First-principles data

compound & space group & system & functional & remark & result \\
\hline
rutile GeO2 & P42/mnm & Ga on Ge's site, charge -1, no free-carrier scattering, 1e20 defects/cm³, averaged over directions & r²SCAN + T-matrix and Boltzmann transport & this method missed its lab check on dopants that give free carriers; the defect's scattering is probably a little low & lattice thermal conductivity at room temperature with defect scattering from force-constant changes only 51.3 W m-1 K-1 \\
β-Ga2O3 & C2/m & As on O's site, threefold (two tetrahedral Ga neighbors) O site, charge -1, As relaxed off the site, no free-carrier scattering, 1e20 defects/cm³, averaged over directions & PBEsol (partly with r²SCAN force constants) + T-matrix and Boltzmann transport & the same calculation in r2SCAN missed its lab check on dopants that give free carriers; the defect's scattering is probably a little low & lattice thermal conductivity at room temperature with defect scattering from force-constant changes only 13.1 W m-1 K-1 \\
sapphire (alumina) & - & substitutional Bi on the Al site, charge state 0, 1×10²⁰ defects per cm³ & r²SCAN + T-matrix and Boltzmann transport & this method missed its lab check; may not be converged in the phonon mesh & κ_lat perpendicular to c at room temperature 24.1 W m-1 K-1; κph(300 K) along c 25.1 W m-1 K-1 \\
4H-silicon carbide & P6_3mc & substitutional Ge on the C site, 4H phase, h site of the C sublattice, +2 charge state, spin moment 2 μB, excluding scattering by free carriers, isotropic average & PBEsol (partly with r²SCAN force constants) + T-matrix and Boltzmann transport & the same calculation in r2SCAN missed its lab check on dopants that give free carriers; the defect's scattering is probably a little low; leaves out scattering by the defect's spin or reorientation; rough, as its electronic state depends on the k-points; the force constants are rough; sensitive to a small gap between the defect's levels & κ_lat(300 K) at a defect concentration of 1×10¹⁷ cm⁻³ 416 W m-1 K-1; lattice thermal conductivity κL (300 K, 1e18 defects/cm³) 364 W m-1 K-1; phononic thermal conductivity at room temperature with 1 × 10¹⁹ defects per cubic centimetre 231 W m-1 K-1; lattice thermal conductivity κL (300 K, 1e20 defects/cm³) 89.4 W m-1 K-1 \\
gallium arsenide & - & gallium vacancies, defects of charge -3 at 1 × 10²⁰ cm⁻³, no scattering by free electrons or holes & PBEsol (partly with r²SCAN force constants) + T-matrix and Boltzmann transport & the same calculation in r2SCAN missed its lab check on dopants that give free carriers; the defect's scattering is probably a little low; the change in the bonds probably reaches beyond the atoms calculated; from a small supercell, whose images affect the defect strongly; a lower structure may have been missed; this charge state may not be the stable one & lattice thermal conductivity (T = 300 K, boundary mean free path Λb = 20 nm) 4.06 W m-1 K-1; lattice thermal conductivity (T = 300 K, boundary mean free path Λb = 100 nm) 6.64 W m-1 K-1; lattice thermal conductivity (T = 300 K, boundary mean free path Λb = 1000 nm) 10.4 W m-1 K-1 \\
C & Fd-3m & interstitial As, charge +2, 1 unpaired electron, no free-carrier scattering, 1e20 defects/cm³ & PBEsol (partly with r²SCAN force constants) + T-matrix and Boltzmann transport & the same calculation in r2SCAN missed its lab check on dopants that give free carriers; leaves out scattering by the defect's spin or reorientation; from a small supercell, whose images affect the defect strongly & lattice thermal conductivity (T = 300 K, boundary mean free path Λb = 20 nm) 56.4 W m-1 K-1; lattice thermal conductivity (T = 300 K, boundary mean free path Λb = 100 nm) 127 W m-1 K-1; lattice thermal conductivity (T = 300 K, boundary mean free path Λb = 1000 nm) 204 W m-1 K-1 \\
monoclinic hafnium oxide & P2_1/c & interstitial H atom, charge state -1, free-carrier scattering neglected, defect concentration 1×10²⁰ cm⁻³, lattice parameters a < b < c & r²SCAN + T-matrix and Boltzmann transport & this method missed its lab check on dopants that give free carriers; the defect's scattering is probably a little low; the host's anharmonic force constants fit less well than usual & κph (∥ a, 300 K) 11.6 W m-1 K-1; lattice thermal conductivity along the b axis at room temperature 12.9 W m-1 K-1; κph (⊥ ab, T = 300 K) 9.90 W m-1 K-1 \\
germanium & - & Ca substitutional, 1×10²⁰ cm⁻³ defects in the -2 charge state, Ca displaced on relaxation into an interstitial–vacancy-like pair, without phonon–carrier scattering & PBEsol (partly with r²SCAN force constants) + T-matrix and Boltzmann transport & the same calculation in r2SCAN missed its lab check on dopants that give free carriers; from a small supercell, whose images affect the defect strongly; the host's gap nearly or wholly closes in this functional; rough, as an atom is too loosely held to be harmonic; sensitive to a small gap between the defect's levels & κ_lat at room temperature with the defects modeled as pure mass disorder 47.4 W m-1 K-1; lattice thermal conductivity at room temperature with defect scattering from force-constant changes only 18.4 W m-1 K-1 \\
silicon & - & Ge substitutional, charge state 0, 1×10²⁰ defects per cm³ & PBEsol (partly with r²SCAN force constants) + T-matrix and Boltzmann transport & the same calculation in r2SCAN missed its lab check & κ_lat at room temperature with the defects modeled as pure mass disorder 87.3 W m-1 K-1; lattice thermal conductivity at room temperature with defect scattering from force-constant changes only 130 W m-1 K-1 \\
indium gallium zinc oxide & R3m & substitutional P on the In site, modeled as ordered, net charge +2 per defect, ignoring phonon scattering by free carriers, mean over all directions & r²SCAN + T-matrix and Boltzmann transport & this method missed its lab check on dopants that give free carriers; the defect's scattering is probably a little low; the real, disordered material conducts heat much less well & κ_lat(300 K) at a defect concentration of 1×10¹⁷ cm⁻³ 24.8 W m-1 K-1; lattice thermal conductivity κL (300 K, 1e18 defects/cm³) 24.7 W m-1 K-1; phononic thermal conductivity at room temperature with 1 × 10¹⁹ defects per cubic centimetre 24.0 W m-1 K-1; lattice thermal conductivity κL (300 K, 1e20 defects/cm³) 20.1 W m-1 K-1; κ_lat(300 K) at a defect concentration of 1×10²¹ cm⁻³ 11.4 W m-1 K-1 \\
zinc-blende GeSi & - & substitutional Zn on the Ge site, ordered cell, defect charge -2, scattering by free carriers not included & r²SCAN + T-matrix and Boltzmann transport & this method missed its lab check on dopants that give free carriers; the real, disordered material conducts heat much less well & κ_lat(300 K) at a defect concentration of 1×10¹⁷ cm⁻³ 128 W m-1 K-1; lattice thermal conductivity κL (300 K, 1e18 defects/cm³) 127 W m-1 K-1; phononic thermal conductivity at room temperature with 1 × 10¹⁹ defects per cubic centimetre 121 W m-1 K-1; lattice thermal conductivity κL (300 K, 1e20 defects/cm³) 89.2 W m-1 K-1; κ_lat(300 K) at a defect concentration of 1×10²¹ cm⁻³ 40.0 W m-1 K-1 \\
zinc-blende AlP & F-43m & W on Al's site, charge +1, 2 unpaired electrons, no free-carrier scattering, 1e20 defects/cm³ & HSE06 (partly with r²SCAN force constants) + T-matrix and Boltzmann transport & the same calculation in r2SCAN missed its lab check on dopants that give free carriers; the defect's scattering is probably a little low; leaves out scattering by the defect's spin or reorientation & lattice thermal conductivity at room temperature with defect scattering from force-constant changes only 84.1 W m-1 K-1 \\
beta-Si3N4 & P63/m & averaged over directions & r²SCAN + Boltzmann transport (3- and 4-phonon and isotope scattering) & this method missed its lab check; this method makes the pure crystal's conductivity far too high & lattice thermal conductivity (T = 300 K, boundary mean free path Λb = 20 nm) 25.0 W m-1 K-1; lattice thermal conductivity (T = 300 K, boundary mean free path Λb = 100 nm) 66.4 W m-1 K-1; lattice thermal conductivity (T = 300 K, boundary mean free path Λb = 1000 nm) 143 W m-1 K-1 \\
cubic boron arsenide & - & interstitial Na atom, defects of charge +1 at 1 × 10²⁰ cm⁻³, no scattering by free electrons or holes & PBEsol (partly with r²SCAN force constants) + T-matrix and Boltzmann transport & the same calculation in r2SCAN missed its lab check on dopants that give free carriers & lattice thermal conductivity at room temperature with defect scattering from force-constant changes only (defect mass neglected) 182 W m-1 K-1 \\
bixbyite In2O3 & Ia-3 & Cl on O's site, charge +1, no free-carrier scattering, 1e20 defects/cm³ & PBEsol (partly with r²SCAN force constants) + T-matrix and Boltzmann transport & the same calculation in r2SCAN missed its lab check on dopants that give free carriers; the defect's scattering is probably a little low & lattice thermal conductivity (T = 300 K, boundary mean free path Λb = 20 nm) 3.34 W m-1 K-1; lattice thermal conductivity (T = 300 K, boundary mean free path Λb = 100 nm) 5.43 W m-1 K-1; lattice thermal conductivity (T = 300 K, boundary mean free path Λb = 1000 nm) 9.10 W m-1 K-1 \\
indium nitride & - & substitutional Ga on the In site, charge state 0, 1×10²⁰ defects per cm³ & HSE06 (partly with r²SCAN force constants) + T-matrix and Boltzmann transport & the same calculation in r2SCAN missed its lab check & κ_lat perpendicular to c at room temperature 83.2 W m-1 K-1; κph(300 K) along c 86.3 W m-1 K-1 \\